Computed values

Compound; Symmetry; Method; Result
Mg3Pt2Zn; Pnma; r2SCAN; "mean Bader charge (Mg) 1.57 e; mean Bader charge (Pt) -2.38 e; mean Bader charge (Zn) 0.05 e"
Sc4Hf4Zr intermetallic; C2/m; r2SCAN; "mean Bader charge (Sc) 0.96 e; mean Bader charge (Hf) -1.05 e; mean Bader charge (Zr) 0.38 e"
corundum-type Co4Nb2O9; -; r2SCAN+U; "mean Bader charge (Co) 1.43 e; mean Bader charge (Nb) 2.83 e; mean Bader charge (O) -1.26 e"
YRhZn intermetallic; Pnma; r2SCAN; "mean Bader charge (Y) 1.65 e; mean Bader charge (Rh) -1.53 e; mean Bader charge (Zn) -0.12 e"
Ag11In9 intermetallic; P2/m; r2SCAN; "mean Bader charge (Ag) -0.27 e; mean Bader charge (In) 0.33 e"
CaRuN3 (calcium ruthenium nitride); P2/m; r2SCAN; "mean Bader charge (Ca) 1.49 e; mean Bader charge (Ru) 0.90 e; mean Bader charge (N) -0.80 e"
Ba2CeThP4 (barium cerium thorium phosphide); P2/m; r2SCAN+rVV10; "mean Bader charge (Ba) 1.33 e; mean Bader charge (Ce) 1.74 e; mean Bader charge (Th) 2.09 e; mean Bader charge (P) -1.62 e"
Ti4ZnSnC2 (titanium zinc tin carbide); P-6m2; r2SCAN; "mean Bader charge (Ti) 1.49 e; mean Bader charge (Zn) -0.90 e; mean Bader charge (Sn) -0.87 e; mean Bader charge (C) -2.10 e"
PaNbMoO6 (protactinium niobium molybdenum oxide); P-31c; r2SCAN+U; "mean Bader charge (Pa) 2.86 e; mean Bader charge (Nb) 2.55 e; mean Bader charge (Mo) 2.04 e; mean Bader charge (O) -1.24 e"
B20-type rhodium germanide; -; r2SCAN; "mean Bader charge (Rh) -0.43 e; mean Bader charge (Ge) 0.43 e"
Sr2RhAl2 intermetallic; R-3m; r2SCAN; "mean Bader charge (Sr) 0.94 e; mean Bader charge (Rh) -3.70 e; mean Bader charge (Al) 0.91 e"
ErMn2O5 (erbium manganese oxide); Pbam; r2SCAN+U; "mean Bader charge (Er) 2.25 e; mean Bader charge (Mn) 1.91 e; mean Bader charge (O) -1.21 e"
CaTe2O5; P21/c; r2SCAN; "mean Bader charge (Ca) 1.65 e; mean Bader charge (Te) 2.35 e; mean Bader charge (O) -1.27 e"
Pd2Pt3Ag intermetallic; P-3m1; r2SCAN; "mean Bader charge (Pd) 0.11 e; mean Bader charge (Pt) -0.15 e; mean Bader charge (Ag) 0.21 e"
GdNiAl2 intermetallic; Cmcm; r2SCAN; "mean Bader charge (Gd) 1.40 e; mean Bader charge (Ni) -3.03 e; mean Bader charge (Al) 0.82 e"
Sr8AuIn2 intermetallic; C2/m; r2SCAN; "mean Bader charge (Sr) 1.08 e; mean Bader charge (Au) -2.96 e; mean Bader charge (In) -2.85 e"
NaCl-type neptunium monosulfide; -; r2SCAN; "mean Bader charge (Np) 1.54 e; mean Bader charge (S) -1.54 e"
hillite Ca2Zn(PO4)2·2H2O; -; r2SCAN; "mean Bader charge (Ca) 1.66 e; mean Bader charge (Zn) 1.44 e; mean Bader charge (H) 0.65 e; mean Bader charge (P) 3.86 e; mean Bader charge (O) -1.51 e"
PdSnS4; P2/m; r2SCAN+rVV10; "mean Bader charge (Pd) 0.60 e; mean Bader charge (Sn) 1.67 e; mean Bader charge (S) -0.57 e"
pyrargyrite (silver thioantimonite); -; r2SCAN+rVV10; "mean Bader charge (Ag) 0.39 e; mean Bader charge (Sb) 1.14 e; mean Bader charge (S) -0.77 e"
ordered Ba0.5Ca0.5Si; Pmc21; r2SCAN; "mean Bader charge (Ba) 1.09 e; mean Bader charge (Ca) 1.34 e; mean Bader charge (Si) -1.21 e"
AgCuF5; P-1; r2SCAN+U; "mean Bader charge (Ag) 1.52 e; mean Bader charge (Cu) 1.56 e; mean Bader charge (F) -0.62 e"
ZnTi3N2 (zinc titanium nitride); P63/mmc; r2SCAN; "mean Bader charge (Zn) -0.95 e; mean Bader charge (Ti) 1.56 e; mean Bader charge (N) -1.87 e"
YNi2CuGa4 intermetallic; R-3m; r2SCAN; "mean Bader charge (Y) 1.66 e; mean Bader charge (Ni) -0.53 e; mean Bader charge (Cu) -0.15 e; mean Bader charge (Ga) -0.11 e"